PET-OMat-S (machine-learned potential) predicts that orthorhombic Hf3ZrN4 (Imm2) has a softest optical mode frequency at q = 0 (negative if unstable) of 123.3 cm-1. SevenNet-0 (machine-learned potential) predicts that tetragonal Ga2AlAsSb2 (I-4m2) has a softest optical mode frequency at q = 0 (negative if unstable) of 32.93 cm-1. DFT-PBEsol predicts that triclinic ReSb4 (P-1) has a softest optical mode frequency at q = 0 (negative if unstable) of 50.45 cm-1. DFT-PBEsol predicts that tetragonal Ti2ZrCN2 (I4/mmm) has a softest optical mode frequency at q = 0 (negative if unstable) of 215.7 cm-1.